DFT results

Q: What does r²SCAN+rVV10 give for PtS2Br6 [No. 2] (anion: Br)?
A: The ΔE_rxn for hydrolytic decomposition yielding HBr is 0.03 eV per H₂O.

Q: What does DFT-r2SCAN give for BeLi3BrF4 [No. 160] (anion: Br)?
A: The ΔE_rxn for hydrolytic decomposition yielding HBr is 0.01 eV per H₂O.